Simulation summary

According to GGA-PBEsol, SnGe7Pb4 [Cm] has a theoretical density of 6.863 g/cm³, a nearest-neighbor distance averaged over all atoms of 2.580 Å, a unit-cell parameter a of 16.24 Å, a unit cell dimension b of 4.294 Å, a lattice parameter c of 10.49 Å and a conventional-cell β of 105.7 °. At the GGA-PBE level, rhombohedral Sc5Al2N7 [R-3m] (remark: doubtful: the gap is so narrow that the bands may be inverted) shows a harmonic mean of the directional hole effective masses of 0.418 m_e.